First-principles data

## ScNi$_6$Zn$_6$ in Immm
r²SCAN results
real part of the dielectric function at 633 nm: -11
absorptive part ε$_2$ of the complex permittivity for 633 nm light: 17

## NiRuSi in Pnma
r²SCAN results
atomic volume: 11.8 Å3/atom

## Ca$_2$Ni$_3$Zn in P6$_3$/mmc
r²SCAN results
abs. cross section per particle volume (small sphere in water, 400–700 nm): 20 μm²/μm³
abs. cross section per particle volume (small sphere in water, 700–1350 nm): 5.2 μm²/μm³

## Ag7Al3 in Pm
r²SCAN results
Ag 4d orbital occupancy per atom: 9.8
DOS-weighted average of E − E$_F$ over occupied Ag 4d states: -5.33 eV
Al 3p orbital occupancy per atom: 2.5
DOS-weighted average of E − E$_F$ over occupied Al 3p states: -3.85 eV